DFT results

Calculations on triclinic CaTi$_{11}$O$_{20}$ (P-1) with HSE06 yield a calculated energy gap of 1.19 eV.
Calculations on LaScCu2 (P4/mmm) with r²SCAN yield a real part of the relative permittivity at 633 nm of -2.3 and a dielectric loss factor ε″ at 633 nm wavelength of 13.
Calculations on triclinic MoCl$_5$ (P-1) with r²SCAN+U+rVV10 yield a mean atomic spin moment of molybdenum including its induced spin density of 1 Bohr magnetons.
Calculations on orthorhombic ScPt$_2$In$_2$ (Pmmn) with r²SCAN yield a C$_{44}$ of 40.6 GPa, a C$_{55}$ of 44.4 GPa and a C$_{66}$ of 28.1 GPa.
With r²SCAN, we obtain for Sc3InP (Pm-3m) a colour parameter L* of 81, an a* value of -5, a b* (CIELAB color) of 15 and a CIELAB chroma of 16.
Calculations on tetragonal Co$_3$Ga$_2$ (P4/mmm) with r²SCAN yield a B$_0$ of 182 GPa.
Calculations on CaBi2Cu2O4Se2 (I4/mmm) with r²SCAN+rVV10 yield a mean atomic volume of 17.2 Å^3/atom.
With r²SCAN, we obtain for hexagonal Cu$_3$Au (P6$_3$/mmc) a real part of the relative permittivity at 633 nm of -12 and a dielectric loss factor ε″ at 633 nm wavelength of 13.